Formula; Space group; Case; Theory; Remark; Result
fourth intermediate in the aqueous cleavage of the Si-O bond of Si(OSiH3)F2-OSiH3 (a cluster model of SiO2) by OH⁻; -; "6 further explicit waters, etchant at 1 mol/L, associative path; at this point: adduct"; ωB97M-V/SMD//B3LYP-D4; -; "WBI(Si–O_leaving) 0.54; charge of the central Si in Knizia's intrinsic atomic orbital scheme 1.88 e; intrinsic atomic orbital (IAO) charge of the departing oxygen -1.01 e"
gallium zinc oxide (amorphous, 2 Ga per 1 Zn); -; "Ga atom (neighbours O at 1.80, 1.84, 1.85 and 1.89 Å; nearest metal Ga at 2.95 Å; 4.45 Å from the defect) at an O vacancy (charge +1; the missing O was bonded to 2 Ga and 1 Zn; nearest metals Ga at 1.6 Å, Zn at 1.8 Å, Ga at 3.1 Å, Zn at 3.3 Å and Ga at 3.5 Å)"; HSE06 on r2SCAN geometries; "a learned potential made the glass; this form is never the stable one in HSE06"; "s-orbital spin population in the atom's PAW sphere 0.004 electrons; p-projected spin density integrated over the atomic PAW sphere 0.004 electrons; d contribution to the atomic spin moment inside the PAW sphere 0.001 electrons"
CH3 on the Al-terminated (110) surface of γ-TiAl bearing 17.5 F atoms per nm²; -; 1.37 nm² surface supercell; optB88-vdW//rev-vdW-DF2; "the same calculation in rev-vdW-DF2 missed its lab check on clean surfaces; the surface itself rearranges; the layer rearranges into a lower form than its reference; the layer has a lower arrangement that the search missed; the search may have missed a lower arrangement of the layer; may include a further rebuilding of the surface"; "adsorbate binding energy (negative = attractive) -2.67 eV; change in adsorption energy relative to the clean surface (positive = weaker binding) -0.78 eV"
Ti2N; P4_2/mnm; Rh_Ti; DFT-r2SCAN; not checked against measurements; solution energy of Rh relative to bulk Rh and bulk Ti 2.11 eV